First-principles data

Task: estimate the HSE result for Li4OBr2 [I4/mmm].
Answer: computed largest energy gap near the Fermi level 6.044 eV and computed E_LUMO − E_HOMO 6.044 eV

Task: estimate the HSE result for Hg substituting for Tl in TlSnBr3 [R3c] (1 in 6).
Answer: computed largest energy gap near the Fermi level 1.125 eV and computed E_LUMO − E_HOMO 0.000 eV

Q: What does HSE give for the Vac_Ba[0] defect in Ba2SrIn2As4 [P-1, No. 2] (36-atom simulation cell)?
A: The computed largest energy gap near the Fermi level is 0.646 eV and the computed E_LUMO − E_HOMO is 0.000 eV.

Task: estimate the HSE result for Si substituting for Ga in GaAl2B2N5 [Imm2] (1 in 5) (remark: doubtful: the cells may differ in a second way, such as a distortion that only some of them made, so their differences needn't come from the stated change).
Answer: computed largest energy gap near the Fermi level 3.868 eV

Task: estimate the HSE06+D3(BJ) result for the Vac_Te[0] defect (next to 1 Bi and 5 Sb) in BiSb5Se6Te3 [P1, No. 1] (30-atom simulation cell).
Answer: computed largest energy gap near the Fermi level 0.853 eV and computed E_LUMO − E_HOMO 0.853 eV

Task: estimate the B3PW91 result for the Cu_Ca defect in K2NiF4-type Ca2SiO4 [I4/mmm, No. 139] (1 out of 10).
Answer: computed largest energy gap near the Fermi level 3.603 eV, computed E_LUMO − E_HOMO 2.439 eV, total spin magnetic moment of the cell 1 Bohr magnetons and maximum spin magnetic moment on a single atom 0.658 Bohr magnetons

Q: What does DD-RSH-CAM give for P substituting for N in MgGa2GeN4 [I-42m] (1 in 20)?
A: The computed largest energy gap near the Fermi level is 3.329 eV and the computed E_LUMO − E_HOMO is 3.329 eV.

Q: What does mBEEF give for the Cl_Se defect in Ga2SSeTe [Cm, No. 8] (1 out of 6)?
A: The computed largest energy gap near the Fermi level is 1.015 eV and the computed E_LUMO − E_HOMO is 0.000 eV.

Task: estimate the r²SCAN+rVV10 result for the N_O defect in CoB2SnO6 [R-3, No. 148] (1 out of 18).
Answer: computed largest energy gap near the Fermi level 0.938 eV and computed E_LUMO − E_HOMO 0.577 eV

Q: What does r²SCAN+D4 give for Be3Cd12As2Se13 [P1] (close pair)?
A: The computed largest energy gap near the Fermi level is 1.231 eV and the computed E_LUMO − E_HOMO is 1.231 eV.

Q: What does DFT-LDA give for the Vac_F[0] defect (site 2 of 2) in CsRb2BiF6 [R3, No. 146] (40-atom simulation cell)?
A: The computed largest energy gap near the Fermi level is 2.912 eV and the computed E_LUMO − E_HOMO is 0.560 eV.

Task: estimate the optB88-vdW result for the K_Ba defect (6-fold site) in Ba2Ca2PBiO [I4mm, No. 107] (1 out of 10).
Answer: computed largest energy gap near the Fermi level 0.458 eV and computed E_LUMO − E_HOMO 0.000 eV